Computed values

| Crystal | Symmetry | Case | Functional | Remark | Highest zone-center phonon frequency [cm⁻¹] |
|---|---|---|---|---|---|
| CuGa3Bi2Se2 | P-4m2, no. 115 | - | LDA | without LO-TO splitting | 225 |
| InAl3P3As | P3m1, no. 156 | lattice fixed to that of InGa3P3As | GFN1-xTB (tight binding) | without LO-TO splitting | 396 |
| NaICl2 | R-3m | - | HSE06 | without LO-TO splitting | 263 |
| MgTi2Mo | P4/mmm, no. 123 | - | HISS | without LO-TO splitting | 324 |